Simulation summary

* GaAs, substitutional beryllium impurity at the gallium site (Be$_{\mathrm{Ga}}$): DD-RSH-CAM r$_{min}$(Be–As), charge state q = -1 2.28 Å, Δr(Be) from the lattice site, q = -1 0.06 Å
* bare α-Al2O3(0001), Cl atom (in Cl3Hf; bonded to Hf, and to Al of the surface; Cl-Hf 2.67 Å, Cl-surface Al 2.30 Å) of the adsorbed product of the step HfCl4 → HfCl3* + Cl*, coverage 0.73 per nm²: r2SCAN ΔSCF on r2SCAN+rVV10 geometries (remark: not checked against measurements; the product may have lower forms) E$_B$(Cl 2p3/2) − E$_B$(Cl 2p3/2, Cl bonded to Hf in HfCl$_4$ gas) -1.94 eV, initial-state component of the Cl 2p3/2 binding energy shift with respect to Cl bound to Hf in gaseous HfCl$_4$ -1.10 eV, Cl 2p3/2 final-state shift (screening part only) vs. Hf-bonded Cl in HfCl$_4$(g) -0.84 eV
* amorphous In-Ga-Zn-O (In:Ga:Zn = 1:2:1), O atom (bonded to 2 Ga and 1 Zn; 3.30 Å from the defect) at an O vacancy (charge 0; the missing O was bonded to 3 Ga; nearest metals Ga at 1.5 Å, Ga at 1.7 Å, Ga at 2.6 Å, Ga at 3.4 Å and Zn at 3.4 Å): DFT (r2SCAN) (remark: not checked against measurements; a learned potential made the glass; with the core hole its sign may differ) initial-state O 1s core-level shift (CLS) from the mean O binding energy in the defect-free film -0.65 eV, initial-state oxygen 1s core-electron binding energy minus that of the same atom without the defect -0.10 eV
* Ni_4/α-cristobalite SiO$_2$(101) with 4.9 single Si–OH groups per nm², minimum-energy piled-up or vertical arrangement: r2SCAN+rVV10 (remark: may include a change of the surface itself) shortest intracluster Ni–Ni distance 2.21 Å, d$_{min}$ to surface O 1.97 Å, cluster charge by Bader (QTAIM) partitioning 0.14 e, net Hirshfeld spin moment of the cluster 2.3 μB, cluster–support adhesion energy, E$_{adh}$ (gas-phase cluster fixed in the adsorbed geometry as reference, positive for binding) 2.06 eV
* bare ruthenium(0001), methoxo(methyl)bis(methylcyclopentadienyl)hafnium adsorbed on a full inhibitor layer of butanethiol (bound by BuSH → C4H9S* + ½ H2; 5.7 per nm²), supercell area 1.57 nm², p$_{gas}$ = 10 Pa: transition-state theory on optB88-vdW//r2SCAN+rVV10 (remark: not checked against measurements; with estimated vibrations) log₁₀ of the equilibrium fractional surface coverage of the undissociated molecule at 250 °C, reactions excluded -7.8
* O-site N in amorphous In-Ga mixed oxide ([In]:[Ga] = 2:1), -1 charge state, nitride N coordinated by one Ga (1.85 Å) and three In (2.12, 2.22, 2.32 Å): DFT (r2SCAN) (remark: a learned potential made the glass) highest harmonic vibrational frequency of the defect atoms (host fixed) 724 cm^-1, Bader charge of that N -1.54 e
* AlNi$_3$ [Pm$\bar{3}$m, No. 221], O bound to the Al vacancy, 4 Ni and 1 Al around the O atom, energy to form the vacancy counted, O$_2$ gas as the O source, removed Al placed in a pure Al reservoir: PBEsol on rescaled r2SCAN geometries (remark: not checked against measurements; run without spin, though r2SCAN would give the crystal moments) solution energy without ZPE correction 2.48 eV, dissolution energy with r2SCAN zero-point correction 2.52 eV
* unsupported (100) nanosheet comprising 8 cationic layers of orthorhombic Pbcn-HfO$_2$, bare slab, Miller indices for a 4.9 × 5.7 × 5.2 Å cell: HSE06 on r2SCAN+rVV10 geometries (remark: not checked against measurements; the k-mesh can miss a band edge) average ionization potential of the two surfaces 8.45 eV, electron affinity referenced to the mean vacuum level of the two surfaces 2.91 eV, calculated band gap (counting any surface states) 5.54 eV
* c-BN, nitrogen interstitial (N$_{\mathrm{i}}$), lowest-energy structure taken separately for each charge: hybrid DFT (HSE06) (remark: not checked against measurements) change in defect formation energy at -1.5% volumetric strain under hydrostatic deformation, charge state +1, Fermi level at the VBM 396 meV, change in defect formation energy at +1.5% volumetric strain under hydrostatic deformation, charge state +1, Fermi level at the VBM -385 meV, strain-induced change in formation energy of the defect in charge state +1 with the Fermi level at the valence band maximum, most favourable orientation, (001) biaxial strain of -2% 480 meV, strain-induced change in formation energy of the defect in charge state +1 with the Fermi level at the valence band maximum, most favourable orientation, (001) biaxial strain of +2% -815 meV, change in defect formation energy at -1% strain under uniaxial stress along [110] for charge state +1, most favorable orientation, Fermi level at the VBM 147 meV, change in defect formation energy at +1% strain under uniaxial stress along [110] for charge state +1, most favorable orientation, Fermi level at the VBM -212 meV
* low-density amorphous InGaZnO$_4$ (5.53 g/cm³), Zn atom (bonded to 5 O; to 4 O without the defect; 3.19 Å from the defect) at an O vacancy holding two H (charge 0; as two H on metals; the missing O was bonded to 1 In, 1 Ga and 1 Zn; nearest metals Zn at 2.6 Å, In at 2.6 Å, Ga at 2.7 Å, Zn at 2.9 Å and Zn at 3.2 Å): DFT (r2SCAN) (remark: such values missed their lab check; a learned potential made the glass) nuclear quadrupole coupling constant C_Q of ⁶⁷Zn 12.9 MHz, EFG tensor asymmetry 0.84
* O-site N in amorphous Ga-Zn mixed oxide ([Ga]:[Zn] = 2:1), O site originally coordinated by two Ga at 1.84 and 1.88 Å and one Zn at 1.96 Å: DFT (r2SCAN) (remark: a learned potential made the glass; not checked against measurements, and a related check on crystals missed; a single hole may be bound too weakly; one site in one model) correlation energy U 0.05 eV
* gas-phase reaction InBr3(SMe2) → InBr3 + Me2S: a collision-limit estimate on CCSD(T)//PBE0-D3(BJ) (remark: not checked against measurements) upper-limit estimate of log10(k$_∞$ / s⁻¹) at T = 200 °C 6.5, upper-limit estimate of log10(k$_∞$ / s⁻¹) at T = 300 °C 8.5, upper-limit estimate of log10(k$_∞$ / s⁻¹) at T = 400 °C 9.9
* amorphous In-Ga-Zn oxide (In:Ga:Zn = 1:3:6), Zn atom (bonded to 4 O at 1.91 to 2.04 Å), defect-free, quenched sample 1: r2SCAN with semicore states (remark: such values missed their lab check; a learned potential made the glass) nuclear quadrupole coupling constant C_Q of ⁶⁷Zn 20.5 MHz
* thermal ALD of Rh on Rh(111) from Rh(CH2CHCH2)3, then CH3CH2OH, doses: 10 Pa for 2 s then 100 Pa for 10 s, with 5 s purges: a mean-field microkinetic model on RPBE//rev-vdW-DF2 (worse than guessing on published processes) (remark: this model missed its lab check; the model has no sink for the precursor's carbon, so any that stays limits growth; no growth of Rh; that may be false, as this functional puts deposition too far uphill) net number of Rh atoms deposited per unit area per cycle at 100 °C 0.00 atoms/nm², net number of Rh atoms deposited per unit area per cycle at 200 °C 0.00 atoms/nm², net number of Rh atoms deposited per unit area per cycle at 300 °C 0.00 atoms/nm², net number of Rh atoms deposited per unit area per cycle at 400 °C 0.00 atoms/nm²
* F on O's site in amorphous In-Ga-Zn oxide (In:Ga:Zn = 1:3:2), charge -1, as a fluoride ion, with two electrons trapped near it, with F bonded to Zn at 2.00 Å, Zn at 2.07 Å, In at 2.23 Å: DFT (r2SCAN) (remark: a learned potential made the glass) highest harmonic vibrational frequency of the defect atoms (host fixed) 402 cm^-1, Bader charge of that F -0.80 e
* (110) face of bare molybdenum, ordered monolayer of the carboxylic acid C13H26O2 (R-COOH → RCOO* + ½ H2, R = dodecyl), 4.09 × 10¹⁴ molecules/cm², 2 per cell: rev-vdW-DF2 (remark: not checked against measurements) bare-substrate work function 4.84 eV